DFT results

| crystal | space group | system | method | remark | work function [eV] |
|---|---|---|---|---|---|
| TiCoSi | P21/m | (010) surface, 7.3 Å film | HSE06 hybrid DFT | - | 4.57 |
| Pt-Au-Sn compound Pt2AuSn4 | - | (0001) surface slab, ~9 Å thick, indexed on the ordered crystal's axes, outermost Sn replaced by Al | WC | - | 4.56 |
| orthorhombic Ta-Pt compound Ta5Pt | Cmmm | (010) slab, 13.5 Å slab | DFT (PBEsol) | - | 4.72 |
| monoclinic tungsten phosphide WP2 | C2/m | (110) slab, 8.7 Å slab | r2SCAN meta-GGA | - | 4.97 |
| orthorhombic yttrium silver selenide Y2AgSe | Cmcm | (110) slab, 11.7 Å slab | HSE06 hybrid DFT | - | 2.84 |
| hexagonal Ti2CSb | P63/mmc | (10-10) slab, 11.1 Å slab | DFT (PBEsol) | doubtful: the cell isn't fully relaxed | 3.39 |
| Ca-Y-Ru compound CaY2Ru | - | (110) surface slab, ~10 Å thick, indexed on the ordered crystal's axes, outermost Ca replaced by Mg | DFT (PBEsol) | - | 3.37 |
| tetragonal hafnium niobium nitride HfNb4N5 | I4/m | (100) slab, 14.1 Å slab | HSE06 hybrid DFT | - | 3.11 |
| tetragonal zirconium telluride Zr5Te4 | I4/m | (001) slab, 7.6 Å slab | r2SCAN+SOC | - | 3.63 |
| Pd4Cu3In2 | C2/m | (010) surface, 8.1 Å film | optB88-vdW | - | 4.56 |
| BaRh2In | - | (10-10) film, about 12 Å thick (on the ordered crystal's own axes), with Co for the outermost Rh | HSE06 hybrid DFT | doubtful | 3.04 |
| AuCu3Al2 | I41/amd | (001) surface, 17.2 Å film | HSE06 hybrid DFT | - | 4.55 |